Calculated properties

[TPSS] TaNbPt2S6Se2 (Cm) (remark: doubtful: it includes the strain energy of another functional's geometry): formation energy = -0.5 eV per atom
[PET-OMat-S (machine-learned potential)] Ti₃Si (titanium silicide) (Pm3̄m): formation energy = -0.4 eV per atom
[SevenNet-0 (machine-learned potential)] intermetallic Li₂Zn (Cmcm): formation energy = -0.1 eV per atom
[rVV10] Zn5SSe3Te (Imm2) (remark: doubtful: it includes the strain energy of another functional's geometry): formation energy = -0.6 eV per atom
[RPA@r2SCAN] SrWF6 (P312): formation energy = -3.0 eV per atom
[SCAN] Hf₂TiCN (R3m) (remark: doubtful: it includes the strain energy of another functional's geometry): formation energy = -1.3 eV per atom
[r2SCAN meta-GGA] Rh₃Si (rhodium silicide) (P4/mmm) (remark: doubtful): formation energy = -0.4 eV per atom
[optB88-vdW] intermetallic NbIrAgAl (F4̄3m): formation energy = -0.3 eV per atom
[SevenNet-0 (machine-learned potential)] RbHgGaF6 (P312): formation energy = -2.3 eV per atom
[DFT-LDA] CsKLi₄LaAcAs₄ (Cm) (remark: doubtful: it includes the strain energy of another functional's geometry): formation energy = -0.9 eV per atom
[GGA-PBEsol] Sc2AgCu (Cmcm): formation energy = -0.3 eV per atom
[PET-MAD-S 1.6 (machine-learned potential)] MgLi₂TiSe₄ (magnesium lithium titanium selenide) (I4̄): formation energy = -1.4 eV per atom